Calculated properties

* bare Co(0001), surface Co atom (bonded to 9 Co, and to Cl of the adsorbate; 0.1 Å above the adsorbate-free surface's top heavy atom; one of 6 alike) beside reacted MoCl5 (split into Cl4Mo (on Co) and Cl (on Co)), coverage 1.19 per nm²: PBEsol ΔSCF on r2SCAN+rVV10 geometries (remark: its lab check passed, but had no case like this; other products may be lower; about the mean of a spin-split line) core-level Co 2p3/2 binding-energy shift (relative to the substrate's own line) -0.24 eV
* clean CoSi2(111) surface with Si–Co–Si trilayer termination, surface Co atom (bonded to 7 Si; 0.7 Å below the surface's top heavy atom; one of 9 alike): PBEsol ΔSCF on r2SCAN+rVV10 geometries (remark: its lab check passed, but had no case like this) core-level Co 2p3/2 binding-energy shift (relative to the substrate's own line) -0.29 eV